Simulation summary

[hybrid DFT (HSE06)] an O vacancy near the interface of SiO2 on Si0.5Ge0.5(001) strained to Si, 5.7 Å into the amorphous SiO2 from interface 1, total charge 0, reaction: Si-Si + H2 → Si-H + H-Si (remark: one path at one site in one model; not checked against measurements): transition-state energy relative to the isolated neutral site and gas-phase H2 = 2.35 eV, relative energy of the final state (zero: separated neutral site and H2 gas molecule) = -1.18 eV